Crystal & Symmetry & Case & Theory & Remark & Result \\
\hline
alpha-quartz SiO2 & P3221 & interstitial C, net spin 1 μB at charge -1 and 0 μB at charge -2 & r²SCAN & such energies were too low in their lab check & vertical photoionization energy (electron release from charge -2) 1.93 eV; vertical emission energy if radiative (hole capture at charge -2) 4.68 eV \\
monoclinic HfO$_2$ & - & Rh$_{Hf}$, spin-polarized, total moment 0 μB at charge state -1 and 1 μB at charge state -2 & r²SCAN & such energies were too low in their lab check & vertical photoionization energy (electron release from charge -2) 2.43 eV \\